Calculated properties

Within PET-OMat-S (machine-learned potential), tetragonal Rh2CuAl3 in #123 is found to have a single-crystal elastic constant C44 of 101.4 GPa, a Poisson's ratio (Voigt–Reuss–Hill average) of 0.298, a polycrystalline longitudinal sound velocity of 5.971 km s⁻¹, a transverse acoustic velocity vT in polycrystalline form of 3.203 km s⁻¹ and a Debye temperature derived from elastic moduli of 447.5 K.
Within PET-OMAD-S (machine-learned potential), K2CdSnS4 in I-4 is found to have a formation enthalpy of -0.86 eV/atom.
Within DFT-LDA, the (110) surface of orthorhombic Zr3Ni in #63 (12.3 Å thick) is found to have an average DOS within approximately ±0.2 eV of the Fermi level of 1.040 states/eV per atom.
CoPSe in P21/c was studied in DFT-LDA (remark: doubtful: it includes the strain energy of another functional's geometry), where its formation enthalpy equals -0.60 eV/atom.
The (0001) surface of Ir2In3 in P-3m1 (16.5 Å film) was studied in r²SCAN+SOC, where its surface formation energy equals 1.10 J/m2.
Within HSE06 hybrid DFT, the (11-20) surface of rhombohedral CdS in #160 (10.3 Å thick) is found to have a calculated energy band gap of 2.62 eV. Experimentally, bulk CdS (phase not stated) has a band gap of 2.43 eV (298 K, direct, bulk value).
The (11-20) surface of rhombohedral IrRh2Ni2Al5 in #160 (4.2 Å thick) was studied in r2SCAN meta-GGA, where its surface formation energy equals 1.98 J/m2.
Within HSE06 hybrid DFT, cubic BaPbAlBiO6 in #216 (remark: doubtful: the cell and its end members may not have kept one structure) is found to have a ΔE_mix vs. Fm-3m Ba2AlBiO6 and Fm-3m Pb2AlBiO6 of -0.081 meV per atom.
Within HSEsol, the (110) surface of orthorhombic Mg2ZnO3 in #36 (9.8 Å thick) is found to have an ionisation energy of 6.96 eV.
Within DFT (PBEsol), the (0001) surface of VMo6 in R-3m (18.8 Å film) is found to have an E_vac − EF of 4.11 eV.
Within DFT (PBEsol), tetragonal Sr4Ag4TeS3Br4 in #107 is found to have an atomic volume of 24.7 Å3/atom.
The (100) surface of tetragonal BaAuSn3 in #107 (7.5 Å thick) was studied in DFT-LDA (remark: doubtful), where its average DOS within approximately ±0.2 eV of the Fermi level equals 0.540 states/eV per atom.